| Crystal | Symmetry | Case | Method | Cell volume per atom [Å³ per atom] |
|---|---|---|---|---|
| Ga₅AlP₃As₃ | Cm | -1% strain applied along the [100] axis | PET-OMat-S (machine-learned potential) | 22.2 |